Simulation summary

Compound, Symmetry, Case, Functional, Remark, Result
bare Ni(111) surface, -, "ordered monolayer of the thiol C11H24OS (R-SH → RS* + ½ H2, R = 11-hydroxyundecyl), coverage 4.81 molecules nm⁻², 1 per surface cell", rev-vdW-DF2, this kind of calculation missed its lab check; such tilts were far too large, polar angle of the tail axis measured from the substrate normal 36 deg
(111) facet of CdF₂, -, "reaction CdBr2* → Cd vacancy + CdBr2(g) at a top Cd atom (originally bonded to 7 F), cell area 1.50 nm²", r²SCAN+rVV10, not checked against measurements, energy change on desorption of the etch product 4.60 eV
oxidative attack of H₂O₂ on the Si–Si bond of SiF₃–SiH₂F (a cluster representing silicon) in water, -, "3 extra explicit H2O, [etchant] = 1 M, multistep oxidation pathway", PBE0-D3(BJ)/SMD//B3LYP-D4, this method missed its lab check, "Gibbs free energy of the reactant complex relative to the separated reactants at 25 °C 14.7 kJ/mol; ΔG of TS1 for Si-O bond formation at 25 °C with respect to the separate reactants 23.6 kJ/mol; Gibbs energy at 25 °C of intermediate 1 (bond not yet cleaved) with respect to the infinitely separated reactants 11.9 kJ/mol; Gibbs energy ΔG of transition state 2 (transfer of hydrogen) relative to the infinitely separated reactants at 25 °C 15.7 kJ/mol; ΔG(Int2) relative to separated reactants at 25 °C, with the bond still whole 14.3 kJ/mol; Gibbs energy of the third transition state relative to the separated reactants (2 Si-O bonds form, Si-Si breaks, O-O breaks and H transfer, 25 °C) 26.6 kJ/mol"
reaction Al(C2H5)2(hfac)* → Al(C2H5)2* + hfac* on Al/Cu-terminated θ-CuAl2(101), -, hfac: hexafluoroacetylacetonate, harmonic transition-state theory on RPBE//rev-vdW-DF2, "the path may rise further; only an estimate, as no saddle converged", log10 of the reactive uptake coefficient per gas-surface collision at T = 300 °C -19.3
amorphous In-Ga-Zn-O (In:Ga:Zn = 1:4:1), -, "O atom (bonded to 3 Ga; 3.44 Å from the defect) at an O vacancy (charge 0; the missing O was bonded to 3 Ga; nearest metals Ga at 1.5 Å, Ga at 1.6 Å, Ga at 2.6 Å, Ga at 3.5 Å and Zn at 3.5 Å)", HSE06 on r²SCAN geometries, such values missed their lab check; a learned potential made the glass, ¹⁷O NMR quadrupolar coupling parameter C_Q 5.44 MHz
(0001)-oriented GaN whose top Ga sites are 75% NH₂-covered and otherwise NH₃-covered, -, "etch step *Ga + *NH2 + HCl(g) + H2O(g) → *Ga-Cl + H2O(g) + NH3(g) (HCl turning NH2 into NH3, with H2O as the proton's relay), cell area 1.05 nm²", r²SCAN+rVV10, not checked against measurements; the polar slab has an unscreened field, "total co-adsorption energy of the two molecules in the initial state, negative for binding -0.93 eV; reaction energy from the separated reactants to the separated products -1.33 eV; energy change from the separated reactants to the products as adsorbed, desorption not included -1.85 eV; total desorption energy of both gaseous products 0.51 eV"
Al₃Sc (scandium trialuminide), #221, "L1₂ structure, shear on (110) along [001], all other stresses relaxed", PBEsol, past the first instability in r2SCAN, true shear stress at a shear strain of 24.5% 14.6 GPa; true shear stress at a shear strain of 28% 15.9 GPa; true shear stress at a shear strain of 31.5% 16.8 GPa; true shear stress at a shear strain of 35% 17.4 GPa; true shear stress at a shear strain of 36.8% 17.5 GPa; true shear stress at a shear strain of 37.6% 17.5 GPa
the aqueous cleavage of the Ge-Ge bond of Ge(OH)3-GeH3 (a cluster model of germanium) by water (helped by NH3), -, "3 further explicit waters, etchant at 1 mol/L, associative path", r²SCAN-D4/SMD//B3LYP-D4, this method missed its lab check, "Gibbs free energy of the reactant complex relative to the separated reactants at 25 °C 13.8 kJ/mol; free energy of TS1 (Ge–O formation with H transfer) relative to the isolated reactants at 25 °C 35.4 kJ/mol; relative free energy ΔG of the adduct IM1 at 25 °C (separated reactants taken as zero) 29.7 kJ/mol; G(TS2) − G(separated reactants) for the Ge–Ge bond-breaking step at 25 °C 94.1 kJ/mol; ΔG(separated reactants → Int2) at 25 °C, with the bond cleaved and a new substituent on the central atom 87.5 kJ/mol; ΔG(separated reactants → H-transfer TS3) at 25 °C 89.1 kJ/mol"
"Zn2/MoS₂ monolayer, freestanding, with 1 in 16 top S atoms vacant", -, "best structure from the search, no reaction with the substrate", PBEsol, the same calculation in r2SCAN+rVV10 missed its lab check; each separated part has a vacancy of its own; the flat form isn't level, cluster binding energy per atom vs. separated adatoms on the surface (positive = bound) 0.00 eV; energy cost of splitting off one atom as an isolated adatom -0.01 eV
MoP, P-6m2, Os migration by the interstitial mechanism, PBEsol on r²SCAN geometries, not checked against measurements, "activation energy for migration within the (001) plane 1.38 eV; migration barrier in all three dimensions 1.77 eV; formation energy of the highest transition state for Os migration, referenced to bulk Os 8.19 eV"
HfZrO4, Pc, "vacancy of Hf, net spin 0 μB at charge -2 and 1 μB at charge -3, in a metastable form at charge -3", DD-r²SCAN, a lower electronic state was found; one charge is never the lowest (negative U); from an extrapolated curve; such values missed their lab check, "Franck–Condon shift d_FC in charge state -3, from the geometry of charge state -2 4.72 eV"
bare (0001)-oriented β-Si₃N₄ surface, -, "surface N atom (bonded to 2 Si, and to C of the adsorbate; 0.2 Å below the adsorbate-free surface's top heavy atom) beside reacted hexafluorobutadiene (split into C2F3 (on N and Si), C2F2 (on N and Si) and F (on Si)), coverage 0.67 × 10¹⁴ cm⁻²", r²SCAN on r²SCAN+rVV10 geometries, "the surface is metastable, as it has a lower form; other products may be lower; less sure, as electrons probably drifted into a level that the hole pulls down", "Bader charge on N in the core-hole state, including the charge of the hole -1.50 e"
"initially bare rutile GeO2(110), after replacing 1.9 O per nm² by 2 Br each", -, 1.07 nm² cell, r²SCAN+rVV10, from a provisional projection; sensitive to the slab's thickness, bond-averaged Br-Ge ICOHP for added Br atoms with Ge coordination number 1 -5.92 eV; ICOBI_avg (Br–Ge) for added Br with 1 Br–Ge bonds 0.83
Ge at the symmetric [11̄00] tilt grain boundary with (112̄1) boundary plane in hcp Ru, -, one impurity atom per 0.84 nm², RPBE, the same calculation in r2SCAN missed its lab check, energy change on moving the solute from a substitutional site in bulk Ru to the most stable segregation site -0.67 eV
Ti-site Sb in amorphous Ti₄₇N₃₃O₂₀, -, "mean across local environments, one per site", r²SCAN, not checked against measurements; a learned potential made the glass; some hops differ from the host atom's; only 2 sites gave a value; sites were chosen for an easy hop of the host's atom, energy gained on bringing a Ti vacancy from far away to a neighbouring site 0.90 eV
third TS in the aqueous-phase acid hydrolysis of the Ge-O bond of Ge(OGeH₃)(OH)₂-OGeH₃ (a cluster model of GeO₂) with H₃O⁺, -, "3 further explicit waters, etchant at 1 mol/L, associative path; at this point: Ge-O breaks", B3LYP-D4/C-PCM, -, interatomic distance r(Ge-O) for the bond to the departing group 2.376 angstrom; imaginary-mode frequency ν_i (magnitude) 87 cm-1